Simulation summary

According to HSE06 hybrid DFT, Zn4ZrSnSiGeN8 [P1] (remark: doubtful: it includes the strain energy of another functional's geometry) has an energy of mixing from Zn4Sn2SiGeN8 and Zn4Zr2SiGeN8 in the P1 structure of 0.475 meV/atom.